Calculated properties

With r²SCAN, we obtain for rhombohedral SnBaF6 [R-3] an elastic stiffness C11 of 83.8 GPa, an elastic stiffness C12 of 23.0 GPa, an elastic stiffness C13 of 15.6 GPa, an elastic stiffness C33 of 112 GPa, an elastic stiffness C44 of 17.6 GPa and an elastic stiffness C14 of -2.3 GPa.
With r²SCAN, we obtain for WFe2Pt3 [P4/mmm] a net spin moment of 0.00 Bohr magnetons per atom.
With r²SCAN, we obtain for La2MnFe2 [C2/m] an elastic stiffness C44 of 29.8 GPa, an elastic stiffness C55 of 20.2 GPa, an elastic stiffness C66 of 18.2 GPa, an elastic stiffness C15 of 2.6 GPa, an elastic stiffness C25 of -3.0 GPa and an elastic stiffness C35 of 8.3 GPa.
Calculations on triclinic C23H22O5 [P1] with r2SCAN+rVV10 yield a hole effective mass m_h* at 6° from [010] of 3.5 m₀, a hole effective mass m_h* at 4° from the (100) normal of 11 m₀ and a valence-band hole effective mass at an angle of 8° to the reciprocal axis c* of 39 m₀.
Calculations on monoclinic CrMnI4 [C2/m] with HSE06 yield a calculated band gap of 1.56 eV.
With r²SCAN, we obtain for tetragonal Al4CuPd5 [P4/mmm] an imaginary part of the interband dielectric function at 3 eV of 5.8 and an imaginary part of the interband dielectric function at 5 eV of 4.9.
With r2SCAN+rVV10, we obtain for triclinic C20H16MnN6O10 [P-1] a local magnetic moment on Mn of 4.20 Bohr magnetons.
Calculations on triclinic C28H20N4O10 [P-1] with HSE06 yield a calculated minimum vertical gap between the valence and conduction bands of 1.60 eV and a calculated E_gap with SO coupling of 1.58 eV.
With r2SCAN+rVV10, we obtain for orthorhombic Li2CsI2Cl [Cmcm] a DOS effective mass m_d* of the conduction band of 0.40 m₀, a N_c at 300 K of 6.2e+18 cm^-3, an energy separation to the next conduction band of 0.12 eV, a hole mass of 1.4 m₀, a valence band DOS mass of 4.0 m₀ and a valence-band effective DOS at 300 K of 2e+20 cm^-3.
With r²SCAN, we obtain for CaYGa4 [P6/mmm] an unscreened Drude ħω_p of 3.56 eV, a lowest principal unscreened plasma frequency of 2.24 eV, a position of the lowest plasmon resonance of 13.56 eV, an α_s (opaque sample) of 51 %, a visible transmittance T_vis at a film thickness of 10 nm of 29 % and a width of the hyperbolic region of 0.00 eV.
With r2SCAN+rVV10, we obtain for monoclinic TbRb2SbTe4 [P2/m] an electron mass parallel to the b-axis of 0.15 m₀, an effective mass m_n* for electrons 5° away from the a axis of 0.30 m₀ and an electron effective mass at 5° from the normal to the ab plane of 0.64 m₀.
With r2SCAN+U, we obtain for monoclinic SnNi3Li4O8 [C2/m] a net spin moment of 0.25 Bohr magnetons per atom.
Calculations on KLiZnP2O7 [Pmc21] with r²SCAN yield an electron effective mass of 0.55 m₀.
With r²SCAN, we obtain for MnFe4Ni15 [P4/mmm] a net spin moment of 1.34 Bohr magnetons per atom.
Calculations on rhombohedral YCe3Rb4S8 [R-3m] with r2SCAN+rVV10 shifted to the HSE06 gap yield an optical absorption edge at 1 μm⁻¹ (direct transitions only) of 3.07 eV, a calculated absorption onset relative to the band gap of 0.12 eV, an optical absorption edge at 10 μm⁻¹ (direct transitions only) of 5.41 eV, an α_dir(589 nm) of 0.00 per μm and an ideal solar cell efficiency for a 0.5 μm thick absorber with direct absorption only of 3.5 %.
Calculations on Ba3Pd4Sb4 [C2/m] with r2SCAN+rVV10 yield a (ρλ)_max (worst transport axis) of 50.6 ×10⁻¹⁶ Ω m².
Calculations on trigonal VTi3C2Sb2 [P3m1] with r²SCAN yield a per-atom electron population of the occupied Ti(3d) states of 2.9, a normalized first moment of the occupied Ti 3d projected density of states about E_F of -2.64 eV, a per-atom electron population of the occupied V(3d) states of 3.9, a normalized first moment of the occupied V 3d projected density of states about E_F of -2.37 eV, a per-atom electron population of the occupied C(2p) states of 3.4 and a normalized first moment of the occupied C 2p projected density of states about E_F of -3.78 eV.
Calculations on monoclinic Ga2Pd4La2Ca [C2/m] with r²SCAN yield an imaginary part of the interband dielectric function at 0.5 eV of 78, an imaginary part of the interband dielectric function at 0.75 eV of 50, an imaginary part of the interband dielectric function at 1 eV of 35, an imaginary part of the interband dielectric function at 1.25 eV of 25, an imaginary part of the interband dielectric function at 1.5 eV of 20 and an imaginary part of the interband dielectric function at 2 eV of 12.
With r²SCAN, we obtain for orthorhombic Au2Pd3Cr [Cmmm] a per-atom electron population of the occupied Cr(3d) states of 4.8, a normalized first moment of the occupied Cr 3d projected density of states about E_F of -1.78 eV, a per-atom electron population of the occupied Pd(4d) states of 9.4, a normalized first moment of the occupied Pd 4d projected density of states about E_F of -2.52 eV, a per-atom electron population of the occupied Au(5d) states of 9.7 and a normalized first moment of the occupied Au 5d projected density of states about E_F of -4.20 eV.
With r2SCAN + spin-orbit coupling, we obtain for Zr3GeO8 [I-42m] a r2SCAN band gap with spin-orbit coupling of 4.60 eV.
With r²SCAN, we obtain for tetragonal BiGaPt5 [P4/mmm] a (ρλ)_max (worst transport axis) of 37.6 ×10⁻¹⁶ Ω m².
With r²SCAN, we obtain for hexagonal TaInSe2 [P-6m2] a magnitude of e²qQ/h at the Ta site of 761 MHz, a highest NQR transition frequency for Ta of 163 MHz, a selenium electric field gradient (V_zz) of 0.68 ×10²¹ V/m² and a selenium electric field gradient (EFG) asymmetry parameter of 0.00.
With r²SCAN, we obtain for tetragonal PuCePbO2 [I4mm] a Ce–O nearest-neighbor distance of 2.31 Å, a Pu–O nearest-neighbor distance of 2.32 Å and a Pb–Pu nearest-neighbor distance of 3.54 Å.
With r²SCAN, we obtain for monoclinic Zn3PtY [P2_1/m] a ⟨q_Bader⟩(Y) of 1.75 e, a ⟨q_Bader⟩(Pt) of -1.50 e and a ⟨q_Bader⟩(Zn) of -0.08 e.
With r2SCAN+rVV10, we obtain for K2NaNpCl6 [P21/c] a hole effective mass along the b axis of 39 m₀.
With r2SCAN+rVV10, we obtain for monoclinic C16H16S8 [P2_1/c] a C–H nearest-neighbor distance of 1.09 Å, a nearest-neighbour C–C distance of 1.22 Å and a C–S nearest-neighbor distance of 1.65 Å.
With r²SCAN, we obtain for monoclinic CuAg2CaF6 [P2_1/c] a DOS effective mass m_d* of the conduction band of 12 m₀, a N_c at 300 K of 9.8e+20 cm^-3, an energy offset of the next same-spin conduction band of 0.00 eV, an energy separation to the opposite-spin conduction band minimum of 0.74 eV, a hole mass of 14 m₀ and a valence band DOS mass of 9.9 m₀.
Calculations on TlBiCoCl6 [P312] with r2SCAN+U+rVV10 yield a valence-band effective DOS at 300 K of 2.5e+19 cm^-3, a ΔE to next VB (same spin) of 0.51 eV and an energy distance to the opposite-spin VBM of 0.19 eV.
With r²SCAN, we obtain for Mg2SbN [P63/mmc] a ΔH_f of -0.67 eV/atom.
With r²SCAN, we obtain for monoclinic AlSr2Ge [P2_1/m] an unscreened Drude ħω_p of 2.06 eV, a lowest principal unscreened plasma frequency of 1.30 eV, a position of the lowest plasmon resonance of 11.49 eV, an α_s (opaque sample) of 59 %, a visible transmittance T_vis at a film thickness of 10 nm of 32 % and a width of the hyperbolic region of 0.10 eV.
Calculations on monoclinic C8H8CuN14O4 [P2_1/c] with r2SCAN+rVV10 shifted to the HSE06 gap yield an optical absorption edge at 1 μm⁻¹ (direct transitions only) of 4.40 eV, a calculated absorption onset relative to the band gap of 0.01 eV, an optical absorption edge at 10 μm⁻¹ (direct transitions only) of 6.64 eV, an α_dir(589 nm) of 0.00 per μm and an ideal solar cell efficiency for a 0.5 μm thick absorber with direct absorption only of 0.0 %.
With r²SCAN, we obtain for NiPd6Sb [C2/m] a per-atom electron population of the occupied Ni(3d) states of 8.6, a normalized first moment of the occupied Ni 3d projected density of states about E_F of -2.29 eV, a per-atom electron population of the occupied Pd(4d) states of 9.4, a normalized first moment of the occupied Pd 4d projected density of states about E_F of -2.79 eV, a per-atom electron population of the occupied Sb(5s) states of 1.5 and a normalized first moment of the occupied Sb 5s projected density of states about E_F of -10.33 eV.